Calculated properties

Compound & Symmetry & System & Method & Remark & Result \\
\hline
cubic Mg3CdTe4 & P-43m & Co(i), an ordered alloy & DD-RSH-CAM & a lower state may be missing; spin-orbit coupling matters here, and is left out; less sure for a partly filled d or f shell; this method missed its lab check & E(2+/1+) - E_VBM 2.00 eV; E_CBM - E(2+/1+) 1.35 eV \\
HCl on Si-terminated PtSi(011) (cell axes b < a < c) pre-covered with 10.1 Si/nm² & - & 1.58 nm² cell & rev-vdW-DF2 & - & adsorbate Cl–H bond length 1.35 angstrom \\
clean Ru(0001) & - & band of the bend of CH bonded to two C and two Ru (mixed with the bend of CH bonded to two C and Ru; the highest in wavenumber of 3 such; one mode per cell) at the reacting site after the step RuCp2 → C10H9Ru* + H* (RuCp2 dissociates at a C-H bond of a ring), 1.0 nm² cell & rev-vdW-DF2 & not checked against measurements; the product may have lower forms & IIR per cell (E ⊥ surface) 0.0 km/mol \\
ferroelectric lithium tantalate & - & Pd(Ta) & r2SCAN with HSE06 band edges & less sure for a partly filled d or f shell; the host's gap is unsure & E(3−/4−) - E_VBM 4.83 eV; E_CBM - E(3−/4−) 0.61 eV \\
fluorinated rutile-type TiO2(110) with 5.2 F/nm² in on-top sites and 5.2 F/nm² in bridge sites & - & O atom (bonded to H and C, and to Ti of the surface; donating an H bond to F) of intact adsorbed MeOH, coverage 0.87 per nm² & PBEsol ΔSCF on r2SCAN+rVV10 geometries & its lab check passed, but had no case like this; one of several forms of this termination; the surface is metastable, as it has a lower form & O 1s core-level binding energy (CLBE, from the surface's pre-adsorption vacuum level, aligned to one measured peak) 539.60 eV; O 1s binding energy shift relative to the substrate peak 2.55 eV \\
single Ge atom adsorbed on Ag(100) & - & - & transition-state theory on PBEsol with r2SCAN+rVV10's prefactor & the same calculation in r2SCAN+rVV10 missed its lab check on barriers & hop frequency per pathway in the easiest direction at 25 °C 0.15 s⁻¹; hop frequency per pathway in the easiest direction at 100 °C 73 s⁻¹; hop frequency per pathway in the easiest direction at 250 °C 82000 s⁻¹; hop frequency per pathway in the easiest direction at 400 °C 4e+06 s⁻¹ \\
amorphous In-Zn oxide (In:Zn = 1:1) & - & O atom (bonded to 4 In at 2.07 to 2.26 Å), defect-free, quenched sample 5 & r2SCAN with semicore states & such values missed their lab check; a learned potential made the glass & ¹⁷O C_Q -1.47 MHz \\
cubic BN (boron nitride) & F-43m & Fe(B), charge 0, spin 5/2, about Td symmetry, nucleus: B with 4 N at 1.55 to 1.57 Å, 4.44 Å from the atom with the most spin, mean of 12 alike & hybrid DFT (HSE06) & in a test radical the isotropic part was over 25% off the all-electron value & smallest-magnitude principal value of the ¹¹B hyperfine tensor -0.33 MHz; principal ¹¹B hyperfine coupling constant with the second-largest absolute value -0.37 MHz; principal ¹¹B hyperfine coupling constant with the largest absolute value 0.51 MHz; core-polarization correction to the ¹¹B Fermi-contact hyperfine coupling 0.01 MHz \\
amorphous 2:1:2 indium-gallium-zinc oxide & - & O atom (bonded to 2 In and 1 Ga; 2.62 Å from the defect) at interstitial H (charge -1; as H on metal; nearest metals In at 1.8 Å, In at 2.2 Å, Ga at 2.7 Å, Zn at 2.8 Å and Ga at 2.9 Å) & DFT (r2SCAN) & such values missed their lab check; a learned potential made the glass; usually not the lowest form at this charge & ¹⁷O C_Q 4.90 MHz; quadrupolar asymmetry parameter ηQ 0.29 \\
reaction (Cp)* → cyclo[CCHCHCHCH]* + H* on Ir(111) precovered with 3.9 N per nm² & - & 1.03 nm² cell & rev-vdW-DF2 & - & carbon-hydrogen distance in the activated complex (bond being broken) 1.53 angstrom; absolute value of the transition-state imaginary frequency, frozen slab 791 cm⁻¹; q_ads(TS), net Bader charge -0.07 e; ZPE correction to Ea,fwd -0.18 eV \\
gas-phase conversion of MoBr4 to Mo(HCOO)Br3 via protonolysis by HCOOH with release of HBr & - & - & PBE0-D3(BJ)//ωB97X-D3(BJ) & the same calculation in ωB97M-V missed its lab check on activation energies & H(TS) − H(separated reactants) at 298 K on the triplet (S = 1) surface 37.4 kJ mol⁻¹ \\
amorphous In-Ga oxide (In:Ga = 2:1) & - & O atom (bonded to 4 In; 2.97 Å from the defect) at an O vacancy holding one H (charge +1; as H on metal; the missing O was bonded to 4 In; nearest metals In at 2.0 Å, In at 2.3 Å, In at 2.4 Å, In at 2.5 Å and In at 3.3 Å) & DFT (r2SCAN) & such values missed their lab check; a learned potential made the glass; includes a lasting rearrangement of the glass & ¹⁷O C_Q -3.43 MHz; quadrupolar asymmetry parameter ηQ 0.68 \\